First-principles data

| crystal | symmetry | case | functional | result |
|---|---|---|---|---|
| PtAgCuZn | - | (110) film, about 9 Å thick (on the ordered crystal's own axes), with Au for the outermost Ag | DFT (PBEsol) | ⟨dNN⟩ 2.596 Å; vertical distance between the top and bottom atoms 6.981 Å; separation between a replacement atom and the closest atom in the rest of the thin film 2.647 Å |
| monoclinic BiSb3Se2Te4 | Cm | isolated sheet, 1L | PBE+D3(BJ) | ⟨dNN⟩ 2.981 Å; vertical distance between the top and bottom atoms 7.152 Å; unit-cell parameter a 4.190 Å; length of lattice vector b 7.264 Å |
| FeB-type YNi | Pnma | (010) surface plane, 6.1 Å thick | DFT (PBEsol) | ⟨dNN⟩ 2.580 Å; film thickness t from the outermost nuclear positions 3.962 Å; minimum atomic pair distance r_min 2.398 Å |
| orthorhombic MoW5 | Cmmm | (010) surface plane, 6.7 Å thick | DFT (PBE) | ⟨dNN⟩ 2.695 Å; film thickness t from the outermost nuclear positions 4.375 Å; minimum atomic pair distance r_min 2.686 Å |